Q: What does DD-PBE0 on HSE06 geometries give for the C-Te pair (C_Si–Te_Si) in elemental silicon (Si) (charge +1, spin 1/2, about C3v symmetry, nucleus: Te with 3 Si at 2.58 Å, part of the defect, 2.97 Å from the atom with the most spin) (remark: sensitive to the k-mesh; rough, as it's sensitive to the k-mesh; the isotropic part lacks core polarization)?
A: The ¹²⁵Te isotropic hyperfine coupling constant A_iso is -1392 MHz and the anisotropic ¹²⁵Te hyperfine constant b (A∥ = a + 2b) is -39.2 MHz.